PBEsol gives Sc2Mn2CSi2 (space group I4/mmm, no. 139) an elastic constant C13 of 54.68 GPa, an elastic constant C33 of 302.4 GPa, an elastic constant C44 of 68.56 GPa, a largest spin moment on one atom of 0.506 μB, a Poisson's ratio (Hill average) of 0.234 and a longitudinal speed of sound in a polycrystal of 7.931 km/s. optB86b-vdW gives WMo4Rh5 (space group P4/mmm, no. 123) a density of states within about 0.4 eV of the Fermi level of 0.657 states/eV per atom. HSE06 predicts that Cd2ZnSe3(11-20) surface (space group P3m1, no. 156) (slab thickness = 8.4 Å) has an ionization energy of 6.3 eV. r²SCAN+rVV10 gives Ni3In2Se2 (space group R-3m) a density of states within about 0.4 eV of the Fermi level of 0.469 states/eV per atom. PBEsol gives vanadium incorporated on the Mo sublattice in MoCu (space group P4/mmm, no. 123) (1/16 substitution) a substitution energy of -0.3 eV. HSE06 predicts that Ti2NbSb (space group P4/mmm, no. 123) has a volume of 18 Å³/atom. HSE06 gives P incorporated on the As sublattice (next to 6 Cr and 3 Pd) in CrPdAs (space group P-62m, no. 189) (11.1% P doping) a density of states within about 0.4 eV of the Fermi level of 0.176 states/eV per atom, a spin polarisation near the Fermi level of 11.54 %, a net spin moment of the cell of 29.04 μB and a largest spin moment on one atom of 3.431 μB. PBEsol predicts that a neutral missing As atom (4-fold site) in RbBe4As3 (space group P4/mmm, no. 123) (periodic cell with 32 atoms) (remark: doubtful: the moment doesn't fit the electron count, so bands are partly filled on this k-mesh) has a net spin moment of the cell of 0.705 μB and a largest spin moment on one atom of 0.051 μB. PBEsol gives Mg4AgAu5InHg (space group P2/m, no. 10) a volume of 18 Å³/atom. r2SCAN predicts that Te substituting for Ta in double perovskite Sr2AlTaO6 (space group Fm-3m) (1 in 4) has a lattice constant a of 7.816 Å, a mean distance from the doped site to its 6 nearest neighbours of 2.017 Å and a change in volume per atom of 0.850 %. r²SCAN+SOC gives Rh incorporated on the Cu sublattice in L12 AuCu3 (space group Pm-3m, no. 221) (16.7% Rh doping) a density of states within about 0.4 eV of the Fermi level of 0.433 states/eV per atom. r²SCAN+D3(BJ)-ATM+SOC predicts that the (001) surface of KGaH2 (space group Cmcm) (9.0 Å film) has a calculated smallest direct gap of 0.901 eV. r2SCAN predicts that Mn incorporated on the Sc sublattice in Sc3PtGa2Al3 (space group P-62m, no. 189) (1/9 substitution) has a lattice constant a of 6.673 Å, a lattice constant c of 4.090 Å, a mean distance from the doped site to its 15 nearest neighbours of 3.106 Å and a change in volume per atom of -0.867 %. EAM (force field) gives Pt5Al (space group C2/m, no. 12) a lowest optical phonon at the zone centre (negative if imaginary) of 69.70 cm⁻¹. r²SCAN-L predicts that K2LiAlP2 (space group Ibam, no. 72) has a calculated band gap of 2.2 eV. LDA predicts that Re incorporated on the Cu sublattice in CuSiO3 (copper metasilicate) (space group P21/m, no. 11) (1/6 substitution) (remark: not the ground state; doubtful: the moment doesn't fit the electron count, so bands are partly filled on this k-mesh) has a net spin moment of the cell of 4.332 μB and a largest spin moment on one atom of 2.917 μB. SG4 gives a sheet of Po2Bi2S (space group R-3m) (2 layers) an ionization energy of 4.6 eV. MACE-MPA-0 (machine-learned potential) predicts that Ti2CoIr3 (space group Pmn21) has a transverse speed of sound in a polycrystal of 2.496 km/s and an elastic Debye temperature of 344.9 K. optB86b-vdW gives Nb incorporated on the Au sublattice (next to 10 Au and 2 Sn) in Au5Sn (space group R32, no. 155) (1/20 substitution) a density of states within about 0.4 eV of the Fermi level of 0.384 states/eV per atom. LDA predicts that Pb7S3Se4 (space group C2/m, no. 12) (remark: doubtful: the gap is so narrow that the bands may be inverted) has a hole mass (harmonic mean over directions) of 0.101 m_e. WC gives CoCuCr2O8 (space group C2/m, no. 12) (remark: doubtful: it includes the strain energy of another functional's geometry) an energy of formation of -1.4 eV/atom. r2SCAN gives Zr3In4 (space group P4/mbm, no. 127) a density of states within about 0.4 eV of the Fermi level of 0.650 states/eV per atom. r²SCAN+D3(BJ)-ATM predicts that Bi substituting for Sn in Ca3PtGa3Sn2 (space group P31m) (1 in 6) (remark: doubtful: it includes the strain energy of another functional's geometry) has a substitution energy of -0.3 eV. r²SCAN+rVV10 gives CoRh3Te4Br4 (space group R3m) a density of 6.674 g/cm³, a mean distance to the nearest neighbour of 2.549 Å, a lattice constant a of 7.402 Å, a lattice constant c of 18.84 Å, a mean distance from Co to its 6 nearest neighbours of 2.528 Å and a mean distance from Rh to its 6 nearest neighbours of 2.609 Å.